amorphous SiO2 film surface with an areal OH density of 4.1/nm², reaction Ru(dmbd)(CO)3 → Ru(dmbd)(CO)2* + CO (Ru(dmbd)(CO)3 = tricarbonyl(2,3-dimethylbutadiene)ruthenium) at a full inhibitor layer of trimethoxy(propyl)silane (bound by Si(nPr)(OMe)3 + H* → SiC5H13O2* + CH4O; 2.8 per nm²), less one molecule per cell,, 1.45 nm² cell by ωB97M-V//r2SCAN+rVV10 (remark: not checked against measurements; from a constrained structure, not a true saddle; one patch of a glass that a learned potential made; the products lie above the transition state; the slab has a lower form) -> transition-state energy relative to the separated reactants 1.01 eV
amorphous Al2O3 film surface with an areal OH density of 7.2/nm², reaction [C6H4N3]* + Mo(CO)6 → [C6H4N3]Mo(CO)5* + CO at a full inhibitor layer of benzotriazole (bound by benzotriazole + OH* → C6H4N3* + H2O; 3.6 per nm²), 1.11 nm² cell by ωB97M-V//r2SCAN+rVV10 (remark: not checked against measurements; one patch of a glass that a learned potential made; the slab has a lower form) -> transition-state energy relative to the separated reactants 0.94 eV, ΔE‡ (from the adsorbed state) 1.61 eV, energy change of reaction from isolated reactants to adsorbed products -0.05 eV, ΔE, separated reactants → separated products 0.16 eV
amorphous HfO2 film surface with an areal OH density of 6.7/nm², reaction O-H* + MoO2Cl2 → O-MoO2Cl* + HCl at a full inhibitor layer of butanethiol (bound by BuSH + OH* → C4H9S* + H2O; 3.3 per nm²), less one molecule per cell,, 1.19 nm² cell by ωB97M-V//r2SCAN+rVV10 (remark: not checked against measurements; one patch of a glass that a learned potential made) -> transition-state energy relative to the separated reactants -0.71 eV, ΔE‡ (from the adsorbed state) 0.53 eV, increase in TS energy caused by the inhibitor, relative to the uninhibited surface, each at its best site 0.38 eV, energy change of reaction from isolated reactants to adsorbed products -0.92 eV, ΔE, separated reactants → separated products -0.54 eV
amorphous Si3N4 with 4.3 NH2 and 4.3 NH per nm², reaction N-H* + RuCpEt(CO)2 → N-RuEt(CO)2* + CpH (RuCpEt(CO)2 = dicarbonyl(cyclopentadienyl)(ethyl)ruthenium) at a full inhibitor layer of acetylacetone (enol) (bound by Hacac + NH2* → C5H7O2* + NH3; 3.4 per nm²), 1.16 nm² cell by r2SCAN+rVV10 (remark: not checked against measurements; from a constrained structure, not a true saddle; its edge-sharing tetrahedra may be unusually reactive; one patch of a glass that a learned potential made; the slab has a lower form) -> transition-state energy relative to the separated reactants 4.95 eV, ΔE‡ (from the adsorbed state) 5.62 eV, increase in TS energy caused by the inhibitor, relative to the uninhibited surface, each at its best site 4.09 eV
bare TiN(100), reaction [C5HF6O2]* + MoO2Cl2 → Cl* + [C5HF6O2]MoO2Cl* at a full inhibitor layer of hexafluoroacetylacetone (enol) (bound by Hhfac → C5HO2F6* + ½ H2; 2.8 per nm²), 1.78 nm² cell by rev-vdW-DF2//r2SCAN+rVV10 (remark: not checked against measurements; its electronic state is in doubt) -> transition-state energy relative to the separated reactants 2.40 eV, ΔE‡ (from the adsorbed state) 2.68 eV
pristine W(110), reaction Hf(NMe2)4 → C8H23HfN4* + H* (by C-H scission; Hf(NMe2)4 = tetrakis(dimethylamido)hafnium) at a full inhibitor layer of ethanol (bound by EtOH → C2H5O* + ½ H2; 6.7 per nm²), 1.48 nm² cell by r2SCAN+rVV10 (remark: not checked against measurements; an unconfirmed saddle; the inhibitors move aside, over an unknown barrier) -> transition-state energy relative to the separated reactants 1.44 eV, ΔE‡ (from the adsorbed state) 2.17 eV, increase in TS energy caused by the inhibitor, relative to the uninhibited surface, each at its best site 5.06 eV
pristine Ru(0001), reaction Ru(EtCp)(NC4H4) → Ru(EtCp)* + NC4H4* (Ru(EtCp)(NC4H4) = (ethylcyclopentadienyl)(pyrrolyl)ruthenium) at a full inhibitor layer of (dimethylamino)trimethylsilane (bound by SiMe3(NMe2) → SiC5H14N* + ½ H2; 1.9 per nm²), 1.57 nm² cell by rev-vdW-DF2//r2SCAN+rVV10 (remark: not checked against measurements; the inhibitors move aside, over an unknown barrier; the top may be a constrained point on the way into the layer) -> transition-state energy relative to the separated reactants -0.24 eV, increase in TS energy caused by the inhibitor, relative to the uninhibited surface, each at its best site 2.93 eV